Simulation summary

crystal & space group & system & functional & remark & result \\
\hline
Zr3Te & I-4 & - & DFT-r2SCAN & - & bulk modulus K 111 GPa \\
interface of AlGaAs (Al fraction 0.9375) with InAlP (In fraction 0.5), (001) orientation, at the in-plane lattice constant of Al$_{0.875}$Ga$_{0.125}$As & - & - & HSE06 + spin-orbit coupling & - & conduction-band offset (second layer minus the first layer) 0.026 eV \\
Pd$_{6}$PtAg & P4/mmm, No. 123 & - & DFT-r2SCAN & - & EFG V$_{zz}$ (Pt) 1.91 ×10²¹ V/m²; Pt quadrupolar asymmetry parameter η$_{Q}$ 0.00 \\
ordered ZnSiSb$_{0.5}$As$_{1.5}$ & C2, No. 5 & - & DFT-r2SCAN & - & polaron-renormalised hole mass 0.26 m_0 \\
FeLiO8W2 & No. 15 & - & r2SCAN + spin-orbit coupling & - & magnetocrystalline anisotropy coefficient 0.32 MJ/m³; E$_{MCA}$ 0.26 meV per magnetic atom \\
CuBS2 & I-42d & interstitial B & DFT-HSE06 & further charges may be stable & trap level E$_{t}$ − E$_{v}$ (+/-) 1.61 eV; trap depth E$_{c}$ − E$_{t}$ (+/-) 1.16 eV \\
SrMoSiO$_{5}$ & C2/c, No. 15 & - & r2SCAN+U shifted to the HSE06 gap & - & index of refraction n for 589 nm light 1.53 \\
Ca6AuIn5 & Cmmm & 197Au Mössbauer spectrum & DFT-r2SCAN & - & QS(Au) -0.61 mm/s; EFG V$_{zz}$ (Au) -5.56 ×10²¹ V/m²; Au quadrupolar asymmetry parameter η$_{Q}$ 0.46 \\
CaFe$_{2}$O(BO$_{3}$)$_{2}$ & R32, No. 155 & - & r2SCAN + spin-orbit coupling & - & Fe orbital moment for magnetization along [0.08 0.16 1] 0.012 Bohr magnetons; orbital moment per Fe atom (M ∥ a) 0.016 Bohr magnetons \\
TiZn$_{3}$/CdZnTe$_{2}$(001) metal-semiconductor junction & - & - & r2SCAN with HSE06 band edges & this method failed its lab check & n-type SBH 0.61 eV; p-type SBH 0.86 eV \\
BiGaO$_{3}$(010) [Pcca]/K$_{3}$P(10$\bar{1}$0) [P6$_{3}$/mmc] stack & - & - & r2SCAN+rVV10 with HSE06 band edges & this method missed its lab check & conduction-band offset (film minus the substrate) -0.47 eV \\
AgIr2O6 & P-31m & - & DFT-r2SCAN & - & Ag quadrupolar asymmetry parameter η$_{Q}$ 0.09; EFG V$_{zz}$ (Ir) -4.27 ×10²¹ V/m²; Ir quadrupolar asymmetry parameter η$_{Q}$ 0.92; magnitude of e²qQ/h at the Ir site 84.3 MHz; highest ν$_{NQR}$(Ir) 47.7 MHz \\